DFT results

FrMoO3F (space group P4bm) / r2SCAN with spin-orbit coupling / Rashba contribution to the spin texture at the conduction band edge (r2SCAN) 0.00 % / valley splitting at the valence band maximum (r2SCAN) 0.000 meV